First-principles data

BaGa₂Te₂Se₂ [Cccm] | r2SCAN+rVV10 and r2SCAN | phonon frequency ω of the mode with the highest Raman intensity: 174 cm-1 | area fraction of the most intense Raman line in per cent: 35 | scattering efficiency of the strongest Raman line: 5500 ×10⁻⁹ per cm per sr | Raman efficiency (total): 16000 ×10⁻⁹ per cm per sr | directionally averaged high-frequency permittivity: 6.45
half-Heusler ScNiSb | r²SCAN | phonon frequency ω of the mode with the highest Raman intensity: 200 cm-1 | area fraction of the most intense Raman line in per cent: 62 | scattering efficiency of the strongest Raman line: 3500 ×10⁻⁹ per cm per sr | Raman efficiency (total): 5700 ×10⁻⁹ per cm per sr | directionally averaged high-frequency permittivity: 16.59
Mo₂Se₃S [P3m1] | r2SCAN+rVV10 and r2SCAN | phonon frequency ω of the mode with the highest Raman intensity: 246 cm-1 | area fraction of the most intense Raman line in per cent: 37 | scattering efficiency of the strongest Raman line: 2100 ×10⁻⁹ per cm per sr | Raman efficiency (total): 5500 ×10⁻⁹ per cm per sr | directionally averaged high-frequency permittivity: 12.69
K₃Cu(CN)₄ (tripotassium tetracyanocuprate) [R3c] | r²SCAN | phonon frequency ω of the mode with the highest Raman intensity: 2143 cm-1 | area fraction of the most intense Raman line in per cent: 21 | scattering efficiency of the strongest Raman line: 130 ×10⁻⁹ per cm per sr | Raman efficiency (total): 600 ×10⁻⁹ per cm per sr | directionally averaged high-frequency permittivity: 2.49
RbLiCl2 [Cmcm] | r2SCAN+rVV10 and r2SCAN | phonon frequency ω of the mode with the highest Raman intensity: 138 cm-1 | area fraction of the most intense Raman line in per cent: 49 | scattering efficiency of the strongest Raman line: 5.1 ×10⁻⁹ per cm per sr | Raman efficiency (total): 10 ×10⁻⁹ per cm per sr | directionally averaged high-frequency permittivity: 2.42
SrAu₅ [P6/mmm] | r²SCAN | phonon frequency ω of the mode with the highest Raman intensity: 73 cm-1
SbF5 [C2/c] | r2SCAN+rVV10 and r2SCAN | phonon frequency ω of the mode with the highest Raman intensity: 665 cm-1 | area fraction of the most intense Raman line in per cent: 63 | scattering efficiency of the strongest Raman line: 110 ×10⁻⁹ per cm per sr | Raman efficiency (total): 180 ×10⁻⁹ per cm per sr | directionally averaged high-frequency permittivity: 2.18
In₂TeO₆ (indium tellurate) [P321] | r²SCAN | phonon frequency ω of the mode with the highest Raman intensity: 721 cm-1 | area fraction of the most intense Raman line in per cent: 48 | scattering efficiency of the strongest Raman line: 200 ×10⁻⁹ per cm per sr | Raman efficiency (total): 410 ×10⁻⁹ per cm per sr | directionally averaged high-frequency permittivity: 4.01
Ga₂Te₅ (digallium pentatelluride) [C2/m] | r2SCAN+rVV10 and r2SCAN | phonon frequency ω of the mode with the highest Raman intensity: 137 cm-1 | area fraction of the most intense Raman line in per cent: 36 | scattering efficiency of the strongest Raman line: 29000 ×10⁻⁹ per cm per sr | Raman efficiency (total): 80000 ×10⁻⁹ per cm per sr | directionally averaged high-frequency permittivity: 12.25
CoAl₃O₆ [R3] | r2SCAN+U and r2SCAN | phonon frequency ω of the mode with the highest Raman intensity: 688 cm-1 | area fraction of the most intense Raman line in per cent: 19 | scattering efficiency of the strongest Raman line: 130 ×10⁻⁹ per cm per sr | Raman efficiency (total): 690 ×10⁻⁹ per cm per sr | directionally averaged high-frequency permittivity: 4.02
Ca(AsF₆)₂ (calcium hexafluoroarsenate) [I-42d] | r²SCAN | phonon frequency ω of the mode with the highest Raman intensity: 658 cm-1 | area fraction of the most intense Raman line in per cent: 46 | scattering efficiency of the strongest Raman line: 38 ×10⁻⁹ per cm per sr | Raman efficiency (total): 82 ×10⁻⁹ per cm per sr | directionally averaged high-frequency permittivity: 1.82
1T-hafnium diselenide [P-3m1] | r2SCAN+rVV10 and r2SCAN | phonon frequency ω of the mode with the highest Raman intensity: 203 cm-1 | area fraction of the most intense Raman line in per cent: 83 | scattering efficiency of the strongest Raman line: 5200 ×10⁻⁹ per cm per sr | Raman efficiency (total): 6200 ×10⁻⁹ per cm per sr | directionally averaged high-frequency permittivity: 9.49; vs measured: electronic permittivity = 8.05 (CdI2 type, in the basal plane, 298 K, infrared reflectance)
AlSb (aluminum antimonide) | r2SCAN+rVV10 and r2SCAN | phonon frequency ω of the mode with the highest Raman intensity: 317 cm-1 | area fraction of the most intense Raman line in per cent: 100 | scattering efficiency of the strongest Raman line: 1800 ×10⁻⁹ per cm per sr | Raman efficiency (total): 1800 ×10⁻⁹ per cm per sr | directionally averaged high-frequency permittivity: 10.15; vs measured: electronic permittivity = 10.2 (cubic)
Zn2TeS [P-4m2] | r²SCAN | phonon frequency ω of the mode with the highest Raman intensity: 191 cm-1 | area fraction of the most intense Raman line in per cent: 88 | scattering efficiency of the strongest Raman line: 490 ×10⁻⁹ per cm per sr | Raman efficiency (total): 560 ×10⁻⁹ per cm per sr | directionally averaged high-frequency permittivity: 6.73
BaAlSiH [P3m1] | r²SCAN | phonon frequency ω of the mode with the highest Raman intensity: 140 cm-1 | area fraction of the most intense Raman line in per cent: 40 | scattering efficiency of the strongest Raman line: 7400 ×10⁻⁹ per cm per sr | Raman efficiency (total): 18000 ×10⁻⁹ per cm per sr | directionally averaged high-frequency permittivity: 12.03
BiMg2O2(PO4) [Pnma] | r²SCAN | phonon frequency ω of the mode with the highest Raman intensity: 146 cm-1 | area fraction of the most intense Raman line in per cent: 23 | scattering efficiency of the strongest Raman line: 100 ×10⁻⁹ per cm per sr | Raman efficiency (total): 430 ×10⁻⁹ per cm per sr | directionally averaged high-frequency permittivity: 3.31
BiCuO3 [Pnma] | r²SCAN | phonon frequency ω of the mode with the highest Raman intensity: 614 cm-1 | area fraction of the most intense Raman line in per cent: 35 | scattering efficiency of the strongest Raman line: 20000 ×10⁻⁹ per cm per sr | Raman efficiency (total): 58000 ×10⁻⁹ per cm per sr | directionally averaged high-frequency permittivity: 8.49
IO₂F (iodyl fluoride) [P2₁2₁2₁] | r2SCAN+rVV10 and r2SCAN | phonon frequency ω of the mode with the highest Raman intensity: 773 cm-1 | area fraction of the most intense Raman line in per cent: 29 | scattering efficiency of the strongest Raman line: 1500 ×10⁻⁹ per cm per sr | Raman efficiency (total): 5200 ×10⁻⁹ per cm per sr | directionally averaged high-frequency permittivity: 4.11
BaP₁₀ [Cmc2₁] | r²SCAN | phonon frequency ω of the mode with the highest Raman intensity: 382 cm-1 | area fraction of the most intense Raman line in per cent: 19 | scattering efficiency of the strongest Raman line: 2700 ×10⁻⁹ per cm per sr | Raman efficiency (total): 15000 ×10⁻⁹ per cm per sr | directionally averaged high-frequency permittivity: 8.72
SrGa2(P2O7)2 [P-1] | r²SCAN | phonon frequency ω of the mode with the highest Raman intensity: 1111 cm-1 | area fraction of the most intense Raman line in per cent: 11 | scattering efficiency of the strongest Raman line: 17 ×10⁻⁹ per cm per sr | Raman efficiency (total): 160 ×10⁻⁹ per cm per sr | directionally averaged high-frequency permittivity: 2.77
Mg₃SeS₂ [Cc] | r²SCAN | phonon frequency ω of the mode with the highest Raman intensity: 292 cm-1 | area fraction of the most intense Raman line in per cent: 18 | scattering efficiency of the strongest Raman line: 9.6 ×10⁻⁹ per cm per sr | Raman efficiency (total): 52 ×10⁻⁹ per cm per sr | directionally averaged high-frequency permittivity: 3.93
CsNbB₂O₆ [Pmn2₁] | r²SCAN | phonon frequency ω of the mode with the highest Raman intensity: 678 cm-1 | area fraction of the most intense Raman line in per cent: 62 | scattering efficiency of the strongest Raman line: 830 ×10⁻⁹ per cm per sr | Raman efficiency (total): 1300 ×10⁻⁹ per cm per sr | directionally averaged high-frequency permittivity: 3.23
Li₈SnO₆ (octalithium stannate) [R-3] | r²SCAN | phonon frequency ω of the mode with the highest Raman intensity: 648 cm-1 | area fraction of the most intense Raman line in per cent: 37 | scattering efficiency of the strongest Raman line: 43 ×10⁻⁹ per cm per sr | Raman efficiency (total): 120 ×10⁻⁹ per cm per sr | directionally averaged high-frequency permittivity: 3.06
Li₄Al₃Ge₃O₁₂Cl sodalite | r²SCAN | phonon frequency ω of the mode with the highest Raman intensity: 542 cm-1 | area fraction of the most intense Raman line in per cent: 52 | scattering efficiency of the strongest Raman line: 65 ×10⁻⁹ per cm per sr | Raman efficiency (total): 120 ×10⁻⁹ per cm per sr | directionally averaged high-frequency permittivity: 2.51